Simulation summary

Crystal, Space group, Theory, Remark, Result
BaOsFeO6, P312, CHGNet 0.3.0 (machine-learned potential), -, G_H 19.60 GPa; Young's modulus (Voigt–Reuss–Hill average) 52.98 GPa; C11 111.7 GPa; C12 66.93 GPa; C13 44.38 GPa; C33 55.21 GPa
Ag4PdSn, C2, PET-MAD-S 1.6 (machine-learned potential), -, G_H 25.62 GPa; Young's modulus (Voigt–Reuss–Hill average) 70.58 GPa; highest phonon frequency at q = 0 for the cell used in the calculation 167.3 cm-1; mixing energy relative to Pd5Sn and Ag5Sn in the R32 structure -6.060 meV per atom; ν_VRH 0.378; polycrystalline longitudinal elastic wave velocity v_l 3.563 km/s
LuMn2C2, Fddd, MACE-MPA-0 (machine-learned potential), -, G_H 55.49 GPa; Young's modulus (Voigt–Reuss–Hill average) 153.8 GPa; highest phonon frequency at q = 0 for the cell used in the calculation 724.6 cm-1; ν_VRH 0.386; polycrystalline longitudinal elastic wave velocity v_l 5.694 km/s; polycrystalline shear wave velocity 2.457 km/s
TiMoW4PtAl, "Pm, no. 6", MACE-MPA-0 (machine-learned potential), -, G_H 112.2 GPa; Young's modulus (Voigt–Reuss–Hill average) 296.9 GPa; highest phonon frequency at q = 0 for the cell used in the calculation 331.9 cm-1; mixing energy relative to TiMo5PtAl and TiW5PtAl in the Pmm2 structure 0.707 meV per atom; ν_VRH 0.323; polycrystalline longitudinal elastic wave velocity v_l 5.422 km/s
GaAl4N2P3, "I-4m2, no. 119", GGA-PBEsol, -, G_H 58.20 GPa; Young's modulus (Voigt–Reuss–Hill average) 149.3 GPa; C11 206.7 GPa; C12 67.23 GPa; C13 90.60 GPa; C33 132.7 GPa
NaCuZnSnS4, "I-4, no. 82", PET-MAD-S 1.6 (machine-learned potential), -, G_H 18.07 GPa; Young's modulus (Voigt–Reuss–Hill average) 48.96 GPa; mixing energy relative to Na2ZnSnS4 and Cu2ZnSnS4 in the I-42m structure 26.18 meV per atom; ν_VRH 0.354; polycrystalline longitudinal elastic wave velocity v_l 4.626 km/s; polycrystalline shear wave velocity 2.196 km/s
Au2N4TeSe, P1, r²SCAN+D3(BJ), -, G_H 4.70 GPa; Young's modulus (Voigt–Reuss–Hill average) 12.39 GPa; mixing energy relative to AuN2Te and AuN2Se in the P-1 structure 1.174 meV per atom; ν_VRH 0.318
ordered Zn0.5Cd1.5GaNO2, "P1, no. 1", SevenNet-l3i5 (machine-learned potential), -, G_H 39.06 GPa; Young's modulus (Voigt–Reuss–Hill average) 105.8 GPa; highest phonon frequency at q = 0 for the cell used in the calculation 675.5 cm-1; mixing energy relative to Zn2GaNO2 and Cd2GaNO2 in the Cmc21 structure 6.731 meV per atom; ν_VRH 0.355; polycrystalline longitudinal elastic wave velocity v_l 5.308 km/s
Ba2TeH2, I4/mmm, PET-OMAD-S (machine-learned potential), -, G_H 22.08 GPa; Young's modulus (Voigt–Reuss–Hill average) 53.88 GPa; C11 98.71 GPa; C12 -1.21 GPa; C13 8.10 GPa; C33 64.32 GPa
InGa5Al4P6Sb4, Cm, PET-OMat-S (machine-learned potential), -, G_H 33.99 GPa; Young's modulus (Voigt–Reuss–Hill average) 85.51 GPa; highest phonon frequency at q = 0 for the cell used in the calculation 419.4 cm-1; mixing energy relative to In3Al2P3Sb2 and Ga3Al2P3Sb2 in the R3m structure -2.078 meV per atom; ν_VRH 0.258; Vickers hardness H_V from an empirical formula 5.132 GPa
TiNiCo2Al10, "I4/mmm, no. 139", EAM (force field), doubtful: it relaxed to a cell whose proportions differ from the given one's by over 8%, G_H 23.33 GPa; Young's modulus (Voigt–Reuss–Hill average) 64.23 GPa; highest phonon frequency at q = 0 for the cell used in the calculation 331.1 cm-1; ν_VRH 0.377; polycrystalline longitudinal elastic wave velocity v_l 5.798 km/s; polycrystalline shear wave velocity 2.580 km/s
Fe6Co, R-3m, MEAM (force field), -, G_H 83.37 GPa; Young's modulus (Voigt–Reuss–Hill average) 217.7 GPa; C11 330.5 GPa; C12 127.8 GPa; C13 99.54 GPa; C33 365.4 GPa
ordered CuGa0.75Al0.25O2, "P-3m1, no. 164", MACE-MPA-0 (machine-learned potential), -, G_H 58.54 GPa; Young's modulus (Voigt–Reuss–Hill average) 154.5 GPa; C11 214.6 GPa; C12 75.59 GPa; C13 85.31 GPa; C33 420.3 GPa
HfNb2Mo, "P4/mmm, no. 123", PET-MAD-S 1.6 (machine-learned potential), -, G_H 62.54 GPa; Young's modulus (Voigt–Reuss–Hill average) 161.9 GPa; C11 245.6 GPa; C12 76.73 GPa; C13 90.47 GPa; C33 184.1 GPa
Fe3Co2Ni7, C2, MEAM (force field), -, G_H 91.20 GPa; Young's modulus (Voigt–Reuss–Hill average) 236.8 GPa; ν_VRH 0.298; polycrystalline longitudinal elastic wave velocity v_l 6.087 km/s; polycrystalline shear wave velocity 3.263 km/s; θ_D from elastic constants 484.2 K
Ba4SbS2, Cmcm, PET-OMat-S (machine-learned potential), -, G_H 13.95 GPa; Young's modulus (Voigt–Reuss–Hill average) 36.00 GPa; ν_VRH 0.290; polycrystalline longitudinal elastic wave velocity v_l 3.261 km/s; polycrystalline shear wave velocity 1.773 km/s; θ_D from elastic constants 173.2 K
ZrNi6Pt2, "Immm, no. 71", EAM (force field), -, G_H 52.98 GPa; Young's modulus (Voigt–Reuss–Hill average) 144.5 GPa; highest phonon frequency at q = 0 for the cell used in the calculation 272.4 cm-1; mixing energy relative to ZrPt8 and ZrNi8 in the I4/mmm structure -112.1 meV per atom; ν_VRH 0.364; polycrystalline longitudinal elastic wave velocity v_l 4.475 km/s
Cr2CuN, "Pmmn, no. 59", GGA-PBEsol, -, G_H 59.66 GPa; Young's modulus (Voigt–Reuss–Hill average) 164.6 GPa; ν_VRH 0.380; polycrystalline longitudinal elastic wave velocity v_l 6.356 km/s; polycrystalline shear wave velocity 2.800 km/s; θ_D from elastic constants 438.2 K
Y3Rh2Ag, "P4/mmm, no. 123", MACE-MPA-0 (machine-learned potential), -, G_H 30.79 GPa; Young's modulus (Voigt–Reuss–Hill average) 81.94 GPa; C11 127.2 GPa; C12 64.10 GPa; C13 58.42 GPa; C33 112.7 GPa
ZnSbI, Cmcm, PET-OMAD-S+D3(BJ) (machine-learned potential), -, G_H 14.91 GPa; Young's modulus (Voigt–Reuss–Hill average) 38.05 GPa; ν_VRH 0.276
ordered In0.4Al0.6P0.4As0.6, "C2, no. 5", PET-OMAD-S (machine-learned potential), -, G_H 33.15 GPa; Young's modulus (Voigt–Reuss–Hill average) 85.38 GPa; ν_VRH 0.288; Vickers hardness H_V from an empirical formula 5.006 GPa; polycrystalline longitudinal elastic wave velocity v_l 5.156 km/s; polycrystalline shear wave velocity 2.814 km/s
Ti2CuAl3, "P63/mmc, no. 194", EAM (force field), doubtful: it relaxed to a cell whose proportions differ from the given one's by over 8%, G_H 21.50 GPa; Young's modulus (Voigt–Reuss–Hill average) 58.60 GPa; C11 101.6 GPa; C12 52.31 GPa; C13 57.78 GPa; C33 100.5 GPa
AgZnInSe3, Cm, SevenNet-0 (machine-learned potential), -, G_H 11.54 GPa; Young's modulus (Voigt–Reuss–Hill average) 31.91 GPa; ν_VRH 0.382; polycrystalline longitudinal elastic wave velocity v_l 3.366 km/s; polycrystalline shear wave velocity 1.471 km/s; θ_D from elastic constants 164.4 K
TaMo5W3, "Imm2, no. 44", SevenNet-0 (machine-learned potential), -, G_H 28.04 GPa; Young's modulus (Voigt–Reuss–Hill average) 81.18 GPa; highest phonon frequency at q = 0 for the cell used in the calculation 189.6 cm-1; mixing energy relative to TaW8 and TaMo8 in the I4/mmm structure -15.04 meV per atom; ν_VRH 0.447; polycrystalline longitudinal elastic wave velocity v_l 4.629 km/s
TaCo8, "I4/mmm, no. 139", PET-OMat-S (machine-learned potential), -, G_H 85.21 GPa; Young's modulus (Voigt–Reuss–Hill average) 222.0 GPa; C11 319.4 GPa; C12 86.33 GPa; C13 154.0 GPa; C33 260.5 GPa
ordered Mg0.4Cd0.2Zn0.4Se, "Imm2, no. 44", MACE-MPA-0 (machine-learned potential), -, G_H 18.92 GPa; Young's modulus (Voigt–Reuss–Hill average) 50.13 GPa; ν_VRH 0.325; polycrystalline longitudinal elastic wave velocity v_l 4.103 km/s; polycrystalline shear wave velocity 2.090 km/s; θ_D from elastic constants 234.4 K
Fe4Co3Pd, "I41/amd, no. 141", PET-OMat-S (machine-learned potential), -, G_H 36.99 GPa; Young's modulus (Voigt–Reuss–Hill average) 103.4 GPa; C11 174.8 GPa; C12 171.3 GPa; C13 158.7 GPa; C33 195.6 GPa
La2Mn2CGe2, "C2/m, no. 12", MACE-MPA-0 (machine-learned potential), -, G_H 33.57 GPa; Young's modulus (Voigt–Reuss–Hill average) 86.71 GPa; ν_VRH 0.292; polycrystalline longitudinal elastic wave velocity v_l 4.104 km/s; polycrystalline shear wave velocity 2.226 km/s; θ_D from elastic constants 276.7 K
Sr3Mn2NiO9, "P-3m1, no. 164", PET-OMat-S (machine-learned potential), -, G_H 61.59 GPa; Young's modulus (Voigt–Reuss–Hill average) 158.3 GPa; highest phonon frequency at q = 0 for the cell used in the calculation 633.2 cm-1; ν_VRH 0.285; polycrystalline longitudinal elastic wave velocity v_l 6.197 km/s; polycrystalline shear wave velocity 3.397 km/s
SnGe4Si, "Cm, no. 8", GGA-PBEsol, -, G_H 42.39 GPa; Young's modulus (Voigt–Reuss–Hill average) 104.1 GPa; ν_VRH 0.228; Vickers hardness H_V from an empirical formula 6.401 GPa; polycrystalline longitudinal elastic wave velocity v_l 4.890 km/s; polycrystalline shear wave velocity 2.904 km/s
ordered Hf0.25Zr0.25Ti0.5N, "P4mm, no. 99", PET-MAD-S 1.6 (machine-learned potential), -, G_H 136.7 GPa; Young's modulus (Voigt–Reuss–Hill average) 341.4 GPa; C11 413.9 GPa; C12 200.9 GPa; C13 91.00 GPa; C33 445.9 GPa
Co2NiPt7Cu6, P1, EAM (force field), -, G_H 54.14 GPa; Young's modulus (Voigt–Reuss–Hill average) 147.5 GPa; highest phonon frequency at q = 0 for the cell used in the calculation 258.6 cm-1; mixing energy relative to CoNi4Cu3 and CoPt4Cu3 in the Cm structure -30.38 meV per atom; ν_VRH 0.362; polycrystalline longitudinal elastic wave velocity v_l 4.008 km/s